Calculated properties

[r2SCAN meta-GGA] WC [P-6m2], Cr_i diffusion (remark: not checked against measurements): migration barrier (within the (001) plane) = 2.92 eV, upper bound on the migration barrier (in all three dimensions) = 3.64 eV, solution energy at the highest saddle (against bulk Cr) = 10.82 eV
[r2SCAN on r2SCAN+rVV10 geometries] Si(111) surface with each outermost Si atom capped by one F atom, reacted BCl3 (split into BCl2F (with F from the slab, with no bond to the surface) and Cl (on Si)), at a coverage of 0.87/nm² (remark: an idealized termination; other products may be lower): shift of the vacuum level by the adsorbate (relative to the adsorbate-free surface) = -0.09 eV
[RPBE ΔSCF on r2SCAN+rVV10 geometries] Ru(0001)-(2×2) with 0.25 ML of O in hcp sites, C atom (bonded to 3 H and C; 5.1 Å above the adsorbate-free surface's top heavy atom; one of 3 alike) of intact adsorbed Mo(NtBu)2(NMe2)2, at a coverage of 0.57/nm² (remark: not checked against measurements; the hole is probably overscreened in this small cell; a charge-transfer final state, so the main line may lie higher): core-level C 1s binding-energy shift (relative to C bonded to 3 H and C in gaseous Mo(NtBu)2(NMe2)2, after adding the adsorbate-free surface's work function) = 0.57 eV
[optB86b-vdW on r2SCAN geometries] OsAl [Pm-3m], tin impurity atoms dissolved, rich limits from the elemental reference phases or the onset of spontaneous vacancy formation, neglecting secondary compound phases (remark: the same calculation in r2SCAN missed its lab check; this route is in doubt): equilibrium activation energy of diffusion by Os vacancies, from its most stable site (Os-rich) = 4.28 eV, equilibrium activation energy of diffusion by Al vacancies, from its most stable site (Os-rich) = 5.58 eV, equilibrium activation energy of diffusion by Os vacancies, from its most stable site (Al-rich) = 3.39 eV, equilibrium activation energy of diffusion by Al vacancies, from its most stable site (Al-rich) = 7.63 eV
[CCSD(T)//ωB97X-D3(BJ)] Al(CH3CH(CH3)O)(CH3)2(g) + HI(g) → Al(CH3CH(CH3)O)(CH3)I(g) + CH4(g) (remark: the same calculation in ωB97M-V missed its lab check on activation energies; its basis overbinds saddles with such heavy atoms, so the barrier is probably too low): activation enthalpy at 298 K (from separated reactants, singlet path) = 15.1 kJ/mol
[DFT (PBEsol)] clean Ge(100)-p(2×2) with buckled dimers, band of the umbrella of CH3 bonded to N (4 modes per cell) at the reacting site after the step Hf(NEtMe)4 → Hf(NEtMe)3* + NEtMe*, 1.3 nm² supercell (remark: not checked against measurements; another conformer than in r2SCAN+rVV10; the product may have lower forms; rough, from few k-points): infrared intensity (per cell, summed over both in-plane directions) = 160 km/mol
[r2SCAN ΔSCF] amorphous In-Ga oxide (In:Ga = 1:2), O atom (neighbours Ga at 1.88 Å (which has 5 O), Ga at 1.92 Å (5 O), In at 2.06 Å (5 O)), defect-free, quenched sample 8 (remark: not checked against measurements; a learned potential made the glass): core-level O 1s binding-energy shift (relative to its element's mean in the defect-free film) = -0.17 eV
[LAK with a full core hole on r2SCAN geometries] amorphous indium gallium zinc oxide with an atomic ratio of In:Ga:Zn = 4:2:3, O atom (neighbours In at 2.09 Å (which has 5 O), In at 2.21 Å (6 O), In at 2.27 Å (6 O), In at 2.28 Å (6 O)), defect-free quenched configuration #5, spectral broadening 1 eV, measured ZnO peak used as the energy calibration standard (remark: such values missed their lab check; a learned potential made the glass): onset of the O K-edge absorption (where the cross-section reaches 0.25 Mb) = 531.29 eV, centroid of the O K-edge absorption (over 528 to 548 eV) = 538.42 eV, peak energy of the O K-edge absorption (1st of 4 peaks) = 533.1 eV, peak energy of the O K-edge absorption (2nd of 4 peaks) = 537.8 eV, peak energy of the O K-edge absorption (3rd of 4 peaks) = 540.1 eV, peak energy of the O K-edge absorption (4th of 4 peaks) = 544.8 eV
[HSE06 hybrid DFT] an O vacancy with added 2 H near the interface of Al2O3 on cation-terminated In0.5Ga0.5As(001), 0.1 Å into the In0.5Ga0.5As from interface 1, the upper cation-terminated (001) face of In0.5Ga0.5As against Al2O3 (remark: one site in one model; this method missed its lab check): isotropic In-115 hyperfine coupling of the atom with the most spin (charge state +1) = 3227.8 MHz
[r2SCAN-D4//ωB97X-D3(BJ)] IrCl3·(CH3)3CNH2 adduct preceding gas-phase protolysis to Ir((CH3)3CNH)Cl2 and HCl, total spin 1 (remark: not checked against measurements; strong spin-orbit coupling is left out): enthalpy at 298 K relative to the separated reactants = -183.9 kJ/mol
[PBEsol ΔSCF on r2SCAN+rVV10 geometries] bare Al(111) slab, C atom (bonded to 3 H and Si; one of 2 alike) of intact adsorbed SiMe2(NMe2)2, at a coverage of 0.91/nm² (remark: not checked against measurements; the hole is probably overscreened in this small cell): core-level C 1s binding-energy shift (relative to C bonded to 3 H and Si in gaseous SiMe2(NMe2)2, after adding the adsorbate-free surface's work function) = -0.51 eV
[transition-state theory on RPBE//r2SCAN+rVV10] otherwise clean GaAs(001) with the c(4×4)α reconstruction, reaction PH3(g) + Cl* → PH2* + HCl(g) (exchange with a surface group; the molecule's H atom bonds to the surface group's Cl atom, and the rest of the molecule stays on the surface) at a surface Ga atom, neighbouring As bonded to H, the block's central dimer, 1.28 nm² in-plane cell (remark: not checked against measurements; the barrier may be largely the molecule's release from another site): log10 of the rate of crossing the barrier in s⁻¹ (from the gas at 1 Torr, per free site, 400 °C) = -6.4, log10 of the rate of crossing the barrier in s⁻¹ (from the gas at 1 Torr, per free site, 550 °C) = -4.5, log10 of the rate of crossing the barrier in s⁻¹ (from the gas at 1 Torr, per free site, 700 °C) = -3.2, log10 of the rate constant of crossing the barrier in s⁻¹ (from the adsorbed state, 400 °C) = 2.0, log10 of the rate constant of crossing the barrier in s⁻¹ (from the adsorbed state, 550 °C) = 4.0
[binary-encounter-Bethe (BEB) theory on G0W0 levels//ωB97X-D3(BJ)] gaseous ZrCl2(OMe), name: dichloro(methoxo)zirconium (remark: not checked against measurements): electron-impact ionization rate coefficient (Maxwellian electrons, kT = 2 eV) = 6.1e-16 m³/s, electron-impact ionization rate coefficient (Maxwellian electrons, kT = 3 eV) = 4.2e-15 m³/s, electron-impact ionization rate coefficient (Maxwellian electrons, kT = 5 eV) = 2.5e-14 m³/s, electron-impact ionization rate coefficient (Maxwellian electrons, kT = 10 eV) = 1.2e-13 m³/s
[DD-RSH-CAM] zinc-blende BP, interstitial Au atom (Au_i): distance from the Au atom to its nearest neighbour, B (charge +1) = 2.01 Å, distance from the Au atom to its nearest neighbour, B (charge 0) = 2.02 Å, distance from the Au atom to its nearest neighbour, B (charge -1) = 1.96 Å
[LDA on PBEsol geometries] NiSi [Pnma], randomly distributed Ag_Ni substitutional defects, defect-to-lattice-site ratio 12.0:100, corresponding to 24% of the nickel positions: density of states at the Fermi level = 0.35 states/(eV atom)
[r2SCAN+rVV10] HNMe2 adsorbed on AlN(10-10), with one NH2 on each top Al and one H on each top N, molecular adsorption, coverage 1.08 nm⁻²: net Bader charge on the adsorbate = -0.02 e, vacuum level shift on adsorption = -0.03 eV